Within r2SCAN meta-GGA, Ag3Bi3ZrS8 (R-3m) is found to have an effective mass of electrons in the (001) plane of 0.28 mₑ and an effective mass of electrons along the crystallographic c axis of 0.40 mₑ.

MnFe2F6 (P4_2/mnm) was studied in r²SCAN+U, where its effective mass of electrons in the (001) plane equals 0.55 mₑ and its effective mass of electrons along the crystallographic c axis equals 0.49 mₑ.